Computed values

| formula | symmetry | case | theory | remark | result |
|---|---|---|---|---|---|
| CuIn2AsS2 | I-4m2 | Se substituting for S, 1 in 10 | r²SCAN | - | cell length a 4.110 Å; length of lattice vector c 16.89 Å; mean dopant–neighbour distance over the 4 closest atoms 2.556 Å; volumetric strain based on volume per atom 0.953 % |
| monoclinic lead(II) titanate | C2/c | substitutional P on the O site (site 2 of 3), substitution level 1/24 | LDA | - | net magnetic moment of the simulation cell (spin only) 1 μB; largest local magnetic moment (spin contribution) 0.693 μB |
| AuZn2Ga | - | (110) film, about 7 Å thick, with Ag for the outermost Au | WC | - | average DOS within approximately ±0.2 eV of the Fermi level 0.270 states/eV per atom |
| monoclinic P2PtRb4 | C2/m | - | PBEsol | - | average DOS within approximately ±0.4 eV of the Fermi level 0.693 states/eV per atom |
| AsSeCl | P63mc | sheet, 1 layer | mTASK | doubtful | IP 7.0 eV |
| tetragonal Ag2MgSe4Si | I-42m | - | PBE0 | - | calculated largest eigenvalue gap in the neighborhood of the Fermi level 2.475 eV; calculated energy gap between occupied and unoccupied states 2.475 eV |
| monoclinic NbO4V | C2/m | - | MVS | - | largest local magnetic moment (spin contribution) 1.731 μB |
| K2Li2SSe | P4mm | neutral K vacancy (14-fold site), 24-atom cell, from the pure elements | HSE06 | doubtful: it includes the strain energy of another functional's geometry | energy of formation 3.2 eV |
| (10-10)-oriented hexagonal Te2Ti6Zn surface | P-62m | film 18.3 angstroms in thickness | r²SCAN | - | electron work function 3.6 eV |
| orthorhombic AuV5 | Cmmm | neutral vanadium antisite on the Au site, in the gold-rich limit, using a cell of 24 atoms | r²SCAN | - | energy of formation 0.0 eV |
| (100)-oriented tetragonal BaGa surface | I4/mmm | film 3.7 angstroms in thickness | PBEsol | - | average DOS within approximately ±0.2 eV of the Fermi level 1.471 states/eV per atom |
| Pb2Cd2S3Te | Cm | (010) surface, 4.1 Å film | GAM | doubtful: it includes the strain energy of another functional's geometry | surface energy σ 0.1 J/m2 |
| tetragonal Ga2PdRu | P4/mmm | - | r²SCAN+SOC | - | volume per atom 14 Å³ per atom |
| (111)-oriented L12 Rh3Ta surface | - | film 8.9 angstroms in thickness | r²SCAN+D3(BJ) | - | electron work function 5.0 eV |
| TiRu2Si | Fm-3m | (110) surface, 18.9 Å film | optB88-vdW | - | electron work function 4.6 eV |
| Sr3P2 | P-3m1 | - | PBEsol | - | volume per atom 30 Å³ per atom |
| hexagonal BaCu2Pt3 | P6/mmm | neutral Cu antisite on the Pt site, relative to the pure elements, supercell of 36 atoms | vdW-DF2 | doubtful: it includes the strain energy of another functional's geometry | energy of formation 0.2 eV |
| trigonal AlInNSb | P3m1 | - | r²SCAN+D3(BJ) | - | average DOS within approximately ±0.2 eV of the Fermi level 0.190 states/eV per atom |
| trigonal Al6NiRh3 | P3m1 | - | PBEsol | - | elastic stiffness constant C33 280.4 GPa; elastic stiffness constant C44 65.45 GPa; polycrystalline Poisson's ratio ν (Hill average) 0.310; longitudinal wave velocity of the polycrystalline aggregate 6.402 km/s; v_t (polycrystal) 3.360 km/s; Debye temperature from elastic wave velocities 455.5 K |
| (101)-oriented tetragonal LaNi4Si2 surface | I4/mcm | film 5.1 angstroms in thickness | HSE06 | - | electron work function 3.4 eV |
| VPt8 | - | (110) film, about 12 Å thick, with Au for the outermost Pt | PBEsol | - | electron work function 5.2 eV |
| orthorhombic ClO3SeTm | Pnma | - | HISS | - | calculated band gap 5.7 eV |
| monoclinic AgP2S6V | P2/c | sheet, 2 monolayers | r²SCAN+D3(BJ) | not the ground state | electron affinity (EA) 5.9 eV |
| HfIr3B4 | P63/m | neutral B-on-Ir antisite, 32-atom cell | MS1 | - | average DOS within approximately ±0.4 eV of the Fermi level 0.224 states/eV per atom |